| crystal | case | method | remark | result |
|---|---|---|---|---|
| free pair of neutral sulfur and palladium atoms | lowest state found, φ defined by V(r) = (Z_1Z_2e²/4πε_0r)φ(r) | scalar-relativistic r²SCAN | not checked against measurements | screening function Φ(R = 2 Å) -0.000614 |
| free pair of neutral neon and strontium atoms | lowest state found, φ defined by V(r) = (Z_1Z_2e²/4πε_0r)φ(r) | scalar-relativistic r²SCAN | not checked against measurements | screening function Φ(R = 3 Å) 6.54e-05; screening function Φ(R = 3.25 Å) 4.72e-05; screening function Φ(R = 3.5 Å) 3.25e-05 |
| an isolated pair of neutral Be and Cs atoms | lowest electronic state found, the interaction energy over the bare nuclei's repulsion | scalar-relativistic r²SCAN | not checked against measurements | screening function Φ(R = 0.9 Å) 0.0246; screening function Φ(R = 1 Å) 0.0191; screening function Φ(R = 1.1 Å) 0.0148; screening function Φ(R = 1.2 Å) 0.0114; screening function Φ(R = 1.3 Å) 0.00861; screening function Φ(R = 1.4 Å) 0.00650 |
| free pair of neutral argon and potassium atoms | lowest state found, φ defined by V(r) = (Z_1Z_2e²/4πε_0r)φ(r) | scalar-relativistic r²SCAN | not checked against measurements | screening function Φ(R = 0.45 Å) 0.0979; screening function Φ(R = 0.5 Å) 0.0825; screening function Φ(R = 0.6 Å) 0.0610; screening function Φ(R = 0.7 Å) 0.0470; screening function Φ(R = 0.8 Å) 0.0354; screening function Φ(R = 0.9 Å) 0.0260 |